Crystal & Case & Functional & Remark & Result \\
\hline
a-InGaZnO (In:Ga:Zn = 1:3:6) & O atom (bonded to 1 Ga and 3 Zn; 2.65 Å from the defect) at interstitial H (charge -1; as H on metal; nearest metals Zn at 1.7 Å, Zn at 1.7 Å, Ga at 2.6 Å, Zn at 2.7 Å and Ga at 3.0 Å) & LAK on r2SCAN geometries & such values missed their lab check; a learned potential made the glass; usually not the lowest form at this charge & ¹⁷O quadrupolar coupling constant C_Q -3.08 MHz \\
amorphous InGaZnO4 of low density (4.75 g/cm³) & O atom (bonded to 4 Zn; 2.76 Å from the defect) at an O vacancy holding two H (charge +2; as one H on metal and a hydroxyl; the missing O was bonded to 2 In and 1 Zn; nearest metals In at 2.0 Å, Zn at 2.5 Å, Zn at 2.8 Å, Zn at 3.7 Å and Ga at 4.0 Å) & LAK on r2SCAN geometries & such values missed their lab check; a learned potential made the glass; includes a lasting rearrangement of the glass & ¹⁷O quadrupolar coupling constant C_Q 2.26 MHz \\
a-InGaZnO (In:Ga:Zn = 4:1:1) & O atom (bonded to 4 In; to 2 In and 1 Ga without the defect; 1.91 Å from the defect) at an O vacancy holding one H (charge -1; as H on metal; the missing O was bonded to 2 In and 1 Ga; nearest metals In at 1.7 Å, In at 1.8 Å, In at 2.1 Å, In at 3.0 Å and In at 3.6 Å) & r²SCAN & such values missed their lab check; a learned potential made the glass; it may ionize in a larger cell; metals trap two of the electrons, and in HSE06 such forms are almost never as stable as charge +1; the sign means little, as η is near 1 & ¹⁷O quadrupolar coupling constant C_Q 3.02 MHz; EFG asymmetry parameter η 0.96 \\
a-InGaZnO (In:Ga:Zn = 1:3:2) & O atom (bonded to 1 In, 1 Ga and 1 Zn at 1.85 to 2.08 Å) (the higher in coupling of 2 such), pristine, quenched model 4 & HSE06 on r2SCAN geometries & such values missed their lab check; a learned potential made the glass & ¹⁷O quadrupolar coupling constant C_Q 5.37 MHz \\